Task: estimate the r2SCAN result for a Re substitutional on Hf in monoclinic hafnia (net spin 2 μB at charge +1 and 3 μB at charge 0) (remark: a lower electronic state was found; the host also self-traps holes; such values missed their lab check).
Answer: emission width at 0 K (hole capture at charge 0) 0.46 eV